When the reaction O-H* + Ru(EtCp)2 → O-Ru(EtCp)* + EtCpH (Ru(EtCp)2 = bis(ethylcyclopentadienyl)ruthenium) at a full inhibitor layer of methanesulfonic acid (bound by MeSO3H + OH* → CH3SO3* + H2O; 3.4 per nm²), less one molecule per cell, on amorphous SiO2 with 4.1 OH per nm² (1.45 nm² cell, gas at 10 Pa) is calculated with transition-state theory on r2SCAN+rVV10 (remark: not checked against measurements; from a constrained structure, not a true saddle; one patch of a glass that a learned potential made; the slab has a lower form; with estimated vibrations), the log10 of the net rate per site in s⁻¹, ignoring competing reactions (150 °C) is -28.7, the log10 of the net rate per site in s⁻¹, ignoring competing reactions (250 °C) is -23.9 and the log10 of the net rate per site in s⁻¹, ignoring competing reactions (350 °C) is -20.6.

When the reaction MoO2Cl2 → MoO2Cl2* (between the inhibitors) at a full inhibitor layer of butyltrihydroxysilane (bound by Si(nBu)(OH)3 → SiC4H11O3* + ½ H2; 5.6 per nm²), less one molecule per cell, on pristine TiN(100) (1.78 nm² cell, gas at 10 Pa) is calculated with transition-state theory on optB88-vdW//r2SCAN+rVV10 (remark: not checked against measurements; from a constrained structure, not a true saddle; the product can fall back, so it assumes a further step that takes 1 s; the top may be a constrained point on the way into the layer; with estimated vibrations), the log10 of the net rate per site in s⁻¹, ignoring competing reactions (250 °C) is -1.8, the log10 of the net rate per site in s⁻¹, ignoring competing reactions (400 °C) is -4.6 and the log10 of the net rate per site in s⁻¹, ignoring competing reactions (550 °C) is -6.3.

We ran transition-state theory on rev-vdW-DF2//r2SCAN+rVV10 on the reaction Hf(NMe2)4 → C8H23HfN4* + H* (by C-H scission; Hf(NMe2)4 = tetrakis(dimethylamido)hafnium) at a full inhibitor layer of trimethoxy(propyl)silane (bound by Si(nPr)(OMe)3 → SiC6H15O3* + ½ H2; 1.9 per nm²), less one molecule per cell, on bare Ru(0001) (1.57 nm² cell, gas at 10 Pa) (remark: not checked against measurements; an unconfirmed saddle; assumes that the H is carried off; with estimated vibrations) and found that its log10 of the net rate per site in s⁻¹, ignoring competing reactions (150 °C) is 4.1, its log10 of the net rate per site in s⁻¹, ignoring competing reactions (250 °C) is 4.1 and its log10 of the net rate per site in s⁻¹, ignoring competing reactions (350 °C) is 3.6.

When the reaction Ru(EtCp)2 → Ru(EtCp)* + EtCp* (Ru(EtCp)2 = bis(ethylcyclopentadienyl)ruthenium) at a full inhibitor layer of pyrrole (bound by pyrrole → C4H4N* + ½ H2; 4.0 per nm²) on bare Cu(111) surface (1.48 nm² cell, gas at 10 Pa) is calculated with transition-state theory on r2SCAN+rVV10 (remark: not checked against measurements; from a constrained structure, not a true saddle; the final products' energy is unknown; the inhibitors move aside, over an unknown barrier; with estimated vibrations), the log10 of the net rate per site in s⁻¹, ignoring competing reactions (150 °C) is -40.1, the log10 of the net rate per site in s⁻¹, ignoring competing reactions (250 °C) is -32.5 and the log10 of the net rate per site in s⁻¹, ignoring competing reactions (350 °C) is -27.4.

We ran transition-state theory on ωB97M-V//r2SCAN+rVV10 on the reaction O-H* + EtI → O-C2H5* + HI (EtI = iodoethane) on non-crystalline Al2O3 with 7.2 surface OH groups per square nanometer (1.11 nm² cell, gas at 10 Pa) (remark: r2SCAN+rVV10 missed its lab check on sticking probabilities; one patch of a glass that a learned potential made; other bonds change too; the slab has a lower form) and found that its log10 of the net rate per site in s⁻¹, ignoring competing reactions (150 °C) is -3.4, its log10 of the net rate per site in s⁻¹, ignoring competing reactions (250 °C) is -2.8, its log10 of the net rate per site in s⁻¹, ignoring competing reactions (350 °C) is -2.4 and its log10 of the net rate per site in s⁻¹, ignoring competing reactions (450 °C) is -2.1.

When the reaction C6H6 → C6H5* + H* (by C-H scission) on bare Mo(110) surface (1.12 nm² cell, gas at 10 Pa) is calculated with transition-state theory on rev-vdW-DF2//r2SCAN+rVV10 (remark: this method missed its lab check on sticking probabilities; assumes that the H is carried off), the log10 of the net rate per site in s⁻¹, ignoring competing reactions (150 °C) is 4.3, the log10 of the net rate per site in s⁻¹, ignoring competing reactions (250 °C) is 4.4, the log10 of the net rate per site in s⁻¹, ignoring competing reactions (350 °C) is 4.4 and the log10 of the net rate per site in s⁻¹, ignoring competing reactions (450 °C) is 4.3.

We ran transition-state theory on r2SCAN+rVV10 on the reaction MoCp2H2 → MoH(C5H5)2* + H* (MoCp2H2 = bis(cyclopentadienyl)dihydridomolybdenum) at a full inhibitor layer of acetylacetone (enol) (bound by Hacac → C5H7O2* + ½ H2; 2.7 per nm²) on bare W(110) (1.48 nm² cell, gas at 10 Pa) (remark: not checked against measurements; a higher saddle may lie on the way; assumes that the H is carried off; from a constrained structure, not a true saddle; other bonds change too; the inhibitors move aside, over an unknown barrier; the top may be a constrained point on the way into the layer; with estimated vibrations) and found that its log10 of the net rate per site in s⁻¹, ignoring competing reactions (150 °C) is -27.1, its log10 of the net rate per site in s⁻¹, ignoring competing reactions (250 °C) is -22.2 and its log10 of the net rate per site in s⁻¹, ignoring competing reactions (350 °C) is -18.8.

When the reaction N-H* + Ru(tmm)(CO)3 → N-Ru(CO)3(tmm·H)* (Ru(tmm)(CO)3 = tricarbonyl(trimethylenemethane)ruthenium) at a full inhibitor layer of trichloro(propyl)silane (bound by Si(nPr)Cl3 + H* → SiC3H7Cl2* + HCl; 2.6 per nm²) on NH2/NH-terminated amorphous Si3N4 (4.3 NH2/nm², 4.3 NH/nm²) (1.16 nm² cell, gas at 10 Pa) is calculated with transition-state theory on HSE06-D3(BJ)//r2SCAN+rVV10 (remark: not checked against measurements; a higher saddle may lie on the way; from a constrained structure, not a true saddle; its edge-sharing tetrahedra may be unusually reactive; one patch of a glass that a learned potential made; the product can fall back, so it assumes a further step that takes 1 s; the slab has a lower form; with estimated vibrations), the log10 of the net rate per site in s⁻¹, ignoring competing reactions (150 °C) is -41.2, the log10 of the net rate per site in s⁻¹, ignoring competing reactions (250 °C) is -35.9 and the log10 of the net rate per site in s⁻¹, ignoring competing reactions (350 °C) is -32.3.

We ran transition-state theory on r2SCAN+rVV10 on the reaction Hf(NMe2)4 → Hf(NMe2)3* + NMe2* (Hf(NMe2)4 = tetrakis(dimethylamido)hafnium) at a full inhibitor layer of 3-hexyne (bound by hexyne + H* → C6H11*; 2.8 per nm²), less one molecule per cell, on Cu2O(100) surface bearing 5.6 bridging OH groups per nm², representing the native oxide of copper (1.43 nm² cell, gas at 10 Pa) (remark: not checked against measurements; a product has no bond to the surface, and might desorb; an unconfirmed saddle; the product can fall back, so it assumes a further step that takes 1 s; with estimated vibrations) and found that its log10 of the net rate per site in s⁻¹, ignoring competing reactions (150 °C) is -10.5, its log10 of the net rate per site in s⁻¹, ignoring competing reactions (250 °C) is -12.3 and its log10 of the net rate per site in s⁻¹, ignoring competing reactions (350 °C) is -13.5.

When the reaction Si-H* + GeH4 → Si-GeH3* + H2 on Si0.5Ge0.5(100)-2×1 surface with one hydrogen atom bonded to each end of every dimer (1.22 nm² cell, gas at 10 Pa) is calculated with transition-state theory on HSE06-D3(BJ)//r2SCAN+rVV10 (remark: r2SCAN+rVV10 missed its lab check on sticking probabilities; one random arrangement of the alloy; other bonds change too; with estimated vibrations), the log10 of the net rate per site in s⁻¹, ignoring competing reactions (150 °C) is -21.3, the log10 of the net rate per site in s⁻¹, ignoring competing reactions (250 °C) is -16.7, the log10 of the net rate per site in s⁻¹, ignoring competing reactions (350 °C) is -13.6 and the log10 of the net rate per site in s⁻¹, ignoring competing reactions (450 °C) is -11.3.

We ran transition-state theory on r2SCAN+rVV10 on the reaction C6H11O* + H2O → C6H12O + OH* at a full inhibitor layer of 3-hexyne (bound by hexyne + H* → C6H11*; 2.5 per nm²) on non-crystalline HfO2 with 6.7 surface OH groups per square nanometer (1.19 nm² cell, gas at 10 Pa) (remark: this method missed its lab check on layers' densities and losses; one patch of a glass that a learned potential made) and found that its log10 of the net rate per site in s⁻¹, ignoring competing reactions (150 °C) is 0.7, its log10 of the net rate per site in s⁻¹, ignoring competing reactions (250 °C) is 1.7, its log10 of the net rate per site in s⁻¹, ignoring competing reactions (350 °C) is 1.9 and its log10 of the net rate per site in s⁻¹, ignoring competing reactions (450 °C) is 1.9.

When the reaction O-H* + HfCp(NMe2)3 → O-Hf(NMe2)3* + CpH (HfCp(NMe2)3 = (cyclopentadienyl)tris(dimethylamido)hafnium) on hydroxylated m-ZrO2(-111) with 4.5 × 10¹⁴ bridging OH/cm² (1.33 nm² cell, gas at 10 Pa) is calculated with transition-state theory on optB88-vdW//r2SCAN+rVV10 (remark: r2SCAN+rVV10 missed its lab check on sticking probabilities; a lower, reacted state exists; includes a rearrangement of the surface; other bonds change too; with estimated vibrations), the log10 of the net rate per site in s⁻¹, ignoring competing reactions (150 °C) is 2.1, the log10 of the net rate per site in s⁻¹, ignoring competing reactions (250 °C) is 0.6, the log10 of the net rate per site in s⁻¹, ignoring competing reactions (350 °C) is -0.5 and the log10 of the net rate per site in s⁻¹, ignoring competing reactions (450 °C) is -1.2.

When the reaction O-H* + Ru(EtCp)2 → O-Ru(EtCp)* + EtCpH (Ru(EtCp)2 = bis(ethylcyclopentadienyl)ruthenium) at a full inhibitor layer of acetylacetone (enol) (bound by Hacac + OH* → C5H7O2* + H2O; 2.0 per nm²), less one molecule per cell, on amorphous TiO2 with 4.1 OH per nm² (1.46 nm² cell, gas at 10 Pa) is calculated with transition-state theory on HSE06-D3(BJ)//r2SCAN+rVV10 (remark: not checked against measurements; one patch of a glass that a learned potential made; with estimated vibrations), the log10 of the net rate per site in s⁻¹, ignoring competing reactions (150 °C) is -19.1, the log10 of the net rate per site in s⁻¹, ignoring competing reactions (250 °C) is -15.8 and the log10 of the net rate per site in s⁻¹, ignoring competing reactions (350 °C) is -13.5.

We ran transition-state theory on rev-vdW-DF2//r2SCAN+rVV10 on the reaction O-H* + Hf(NMe2)4 → O-Hf(NMe2)3* + HNMe2 (Hf(NMe2)4 = tetrakis(dimethylamido)hafnium) at a full inhibitor layer of butanethiol (bound by BuSH + OH* → C4H9S* + H2O; 5.2 per nm²) on non-crystalline InGaZnO4 with 6.9 surface OH groups per square nanometer (1.16 nm² cell, gas at 10 Pa) (remark: not checked against measurements; from a constrained structure, not a true saddle; one patch of a glass that a learned potential made; the final products' energy is unknown; the slab has a lower form; with estimated vibrations) and found that its log10 of the net rate per site in s⁻¹, ignoring competing reactions (150 °C) is -63.3, its log10 of the net rate per site in s⁻¹, ignoring competing reactions (250 °C) is -52.3 and its log10 of the net rate per site in s⁻¹, ignoring competing reactions (350 °C) is -44.8.